DFT results

According to PBEsol, triclinic In2GaAl2BAs6 (P1, #1) (ordered P1 structure with 60% unlike-atom pairs) has a ΔE_f of -0.2 eV atom⁻¹.
According to optPBE-vdW, tetragonal AgY3As2Te2 (P-4m2, #115) has a ΔE_f of -0.9 eV atom⁻¹.
At the r²SCAN+rVV10 level, monoclinic Pb6SSeTe4 (Cm, #8) (-3% biaxial strain parallel to (100), zero out-of-plane strain) shows an E_strained − E_unstrained of 25.25 meV per atom and a half-trace of the in-plane stress tensor (compression negative) of -4.723 GPa.
According to MACE-MPA-0 (machine-learned potential), cubic YCu7O12 (Im-3, #204) has a ΔE_f of -1.0 eV atom⁻¹.